| Formula | Space group | System | Theory | Remark | Result |
|---|---|---|---|---|---|
| α-quartz SiO2 | - | magnesium incorporated on the silicon sublattice adjacent to zirconium incorporated on the silicon sublattice | hybrid DFT (HSE06) | - | E_b (E_F at midgap, > 0 is attractive) -0.01 eV; E_b (E_F at the CBM, > 0 is attractive) -0.29 eV |
| Ga2S3(010) surface | Imm2, no. 44 | terminated by GaS over S | DFT (r2SCAN) | - | E_SS − E_V (filled surface states) 0.10 eV; tensile surface stress τ averaged over in-plane directions 0.8 N/m |
| zinc-blende MgTe(210) surface | - | terminated by a half-occupied layer of Te over Mg | r²SCAN+rVV10 | - | averaged surface energy E_surf 0.66 J/m2; E_SS − E_V (filled surface states) 1.42 eV; mean direction-averaged surface stress (tensile positive) 0.5 N/m |
| half-Heusler ScPdSb | - | hydrogen in an interstitial position | r²SCAN with HSE06 band edges | - | trap level E_t − E_v (+/0) 0.02 eV; trap depth E_c − E_t (+/0) 0.45 eV; trap level E_t − E_v (0/−) 0.02 eV; trap depth E_c − E_t (0/−) 0.45 eV |
| mitrofanovite Pt3Te4 | - | neutral missing tellurium atom, Wyckoff position 6c at (0, 0, 0.29), Te-rich limit | r²SCAN+rVV10 | - | formation energy E_f 2.19 eV |
| 2H-MoS2 | - | nitrogen incorporated on the sulfur sublattice adjacent to a missing molybdenum atom | hybrid DFT (HSE06) | the host may rearrange around N_S–v_Mo(-3); N_S–v_Mo(-3) may not be converged; N_S–v_Mo can rearrange into a lower defect; another spin is within 0.1 eV | spin magnetic moment in the -3 charge state 2 Bohr magnetons |
| C40 CrSi2 | - | neutral missing chromium atom, in the chromium-rich limit | DFT (r2SCAN) | - | defect formation energy without geometry optimisation 3.12 eV; total magnetic moment change ΔM 0.0 Bohr magnetons |
| Ti3B4(001) surface | Immm, no. 71 | terminated by Ti over B | DFT (r2SCAN) | - | displacement of surface titanium atoms away from the middle of the slab -0.08 angstrom |
| paracostibite (CoSbS) | - | (100) face, terminated by SbS over Co | DFT (r2SCAN) | - | E_SS − E_V (filled surface states) 0.16 eV; energy separation of unfilled surface states below the conduction-band bottom 0.35 eV; tensile surface stress τ averaged over in-plane directions -0.1 N/m |
| C6H5Cl2NaO4S | P2_1/c, no. 14 | electron trapped by its own lattice distortion | r²SCAN+rVV10 | - | polaron binding energy 0.39 eV; level position below the CBM 0.94 eV; lattice deformation energy 0.55 eV; hopping activation energy E_a 0.09 eV |
| CaCu3Mn3TiO12 | Im-3 | random alloy | r²SCAN+U | - | mixing energy per atom (ΔE_mix) -1.3 meV per atom; solid-solution interaction parameter W -0.034 eV per shared site; spin magnetisation per atom 0.30 μB/atom; volumetric mass density 5.54 g/cm³; departure of the cell volume from Vegard's law (positive if larger) 0.0 % |
| AgCuAl2Se4(001) surface | I-42m, no. 121 | terminated by Ag (out of AgCu) over 2 Se, from the bulk band edges | hybrid DFT (HSE06) | - | ionization energy 5.06 eV |